DFT results

Within r2SCAN meta-GGA, Si→Al substitution (Si in place of Al) at the Σ3 (112)[1-10] symmetric tilt GB in CsCl-structure NiAl (one solute atom per 0.80 nm²) (remark: not checked against measurements) is found to have a segregation energy from a substitutional site in bulk NiAl (negative if bound) (most stable site) of -0.09 eV.